Calculated properties

| compound | case | functional | remark | ΔG°(25 °C) [kJ mol⁻¹] |
|---|---|---|---|---|
| the aqueous conversion of [Ce(HPO4)(H2PO4)(H2O)4] (distorted pentagonal bipyramidal, doublet, ligand bound by 3 phosphoryl O, protonated at phosphoryl O ×3) to [Ce(HPO4)(H2PO4)(H2O)6] (dodecahedral, doublet, ligand bound by 2 phosphoryl O, protonated at phosphoryl O ×3) | balanced by liquid water; ligand, in any protonation state: phosphate | LC-ωPBE-D3(BJ)/SMD//B3LYP-D4 with no outer waters | not checked against measurements | 26.4 |
| aqueous conversion of [La(C3H3O4)(H2O)8]²⁺ (tricapped trigonal prismatic, singlet, ligand bound by 1 carboxyl O, protonated at carboxyl O) to [La(C3H3O4)(H2O)7]²⁺ (square antiprismatic, singlet, ligand bound by 1 carboxyl O, protonated at carboxyl O) | balanced by liquid water; ligand, in any protonation state: malonate | LC-ωPBE-D3(BJ)/SMD//B3LYP-D4 with no outer waters | not checked against measurements | -8.0 |
| aqueous conversion of [Te(C2H3O2)(OH)3(H2O)] (distorted square pyramidal, singlet, ligand bound by 1 carboxyl O) to [TeO(C2H4O2)(OH)2] (seesaw, singlet, ligand bound by 1 carboxyl O, protonated at carboxyl O) | balanced by liquid water; ligand, in any protonation state: acetate | LC-ωPBE-D3(BJ)/SMD//B3LYP-D4 with no outer waters | not checked against measurements | -5.6 |
| aqueous conversion of [MoO(C5H7O2)(OH)2(H2O)] (distorted octahedral, doublet, ligand bound by 2 carbonyl O) to [MoO(C5H7O2)(OH)2] (square pyramidal, doublet, ligand bound by 2 carbonyl O) | balanced by liquid water; ligand, in any protonation state: acetylacetonate | ωB97M-V/SMD//B3LYP-D4 with no outer waters | not checked against measurements | -2.9 |
| aqueous conversion of [Hf(C2H3O2)2(H2O)4]²⁺ (dodecahedral, singlet, ligand bound by 4 carboxyl O) to [Hf(C2H3O2)(C2H4O2)(OH)(H2O)5]²⁺ (square antiprismatic, singlet, ligand bound by 2 carboxyl O, protonated at carboxyl O) | balanced by liquid water; ligand, in any protonation state: acetate | ωB97M-V/SMD//B3LYP-D4 with no outer waters | not checked against measurements | 28.0 |
| aqueous conversion of [MoO2(C7H4O3)(OH)(H2O)]⁻ (octahedral, singlet, ligand bound by 1 carboxyl O and 1 phenolic O) to [MoO3(C7H5O3)(H2O)]⁻ (trigonal bipyramidal, singlet, ligand bound by 1 carboxyl O, protonated at phenolic O) | balanced by liquid water; ligand, in any protonation state: salicylate | ωB97M-V/SMD//B3LYP-D4 with 12 explicit outer waters and a learned potential's vibrations | not checked against measurements; unsure by about 10 kJ/mol | 1.0 |
| aqueous conversion of [TaO(HPO4)(OH)3(H2O)]²⁻ (distorted octahedral, singlet, ligand bound by 1 phosphoryl O, protonated at phosphoryl O) to [TaO(PO4)(OH)2(H2O)]²⁻ (octahedral, singlet, ligand bound by 2 phosphoryl O) | balanced by liquid water; ligand, in any protonation state: phosphate | r2SCAN-D4/SMD//B3LYP-D4 with no outer waters | not checked against measurements | 9.0 |
| the aqueous conversion of [Hg(C2H7NO)2]²⁺ (roughly seesaw, singlet, ligand bound by 2 alcohol OH and 2 amine N, protonated at coordinated alcohol O ×2) to [Hg(C2H7NO)2(H2O)2]²⁺ (seesaw, singlet, ligand bound by 2 amine N, protonated at alcohol O ×2) | balanced by liquid water; ligand, in any protonation state: ethanolamine | LC-ωPBE-D3(BJ)/SMD//B3LYP-D4 with no outer waters | not checked against measurements | 33.6 |
| aqueous conversion of [VOF(OH)(H2O)3] (distorted octahedral, doublet) to [VOF(OH)(H2O)2] (trigonal bipyramidal, doublet) | balanced with H2O(l) | ωB97M-V/SMD//B3LYP-D4 with no outer waters | not checked against measurements | -17.0 |
| the aqueous conversion of [Ba(C4H4O6)(OH)(H2O)5]⁻ (distorted dodecahedral, singlet, ligand bound by 2 carboxyl O, protonated at alcohol O ×2) to [Ba(C4H4O6)(OH)(H2O)6]⁻ (tricapped trigonal prismatic, singlet, ligand bound by 2 alcohol OH, protonated at coordinated alcohol O ×2) | balanced by liquid water; ligand, in any protonation state: L-tartrate | ωB97M-V/SMD//B3LYP-D4 with no outer waters | not checked against measurements | 24.6 |
| aqueous conversion of [In(C3H4N2)3(H2O)3]³⁺ (octahedral, singlet, ligand bound by 3 ring N, protonated at ring N ×3) to [In(C3H4N2)3(H2O)4]³⁺ (pentagonal bipyramidal, singlet, ligand bound by 3 ring N, protonated at ring N ×3) | balanced by liquid water; ligand, in any protonation state: imidazole | PBE0-D3(BJ)/SMD//B3LYP-D4 with no outer waters | not checked against measurements | 25.1 |
| aqueous conversion of [CeF3(OH)(H2O)3] (pentagonal bipyramidal, singlet) to [CeF3(OH)(H2O)] (trigonal bipyramidal, singlet) | balanced with H2O(l) | r2SCAN-D4/SMD//B3LYP-D4 with no outer waters | not checked against measurements | 10.8 |